| compound | system | method | remark | C_Q (e²qQ/h) of ⁷¹Ga [MHz] |
|---|---|---|---|---|
| melt-quenched amorphous InGaZnO4 (quench rate 3 K/ps) | Ga atom (bonded to 5 O at 1.87 to 2.05 Å), defect-free, quenched sample 8 | r²SCAN with semicore states | such values missed their lab check; a learned potential made the glass | 10.9 |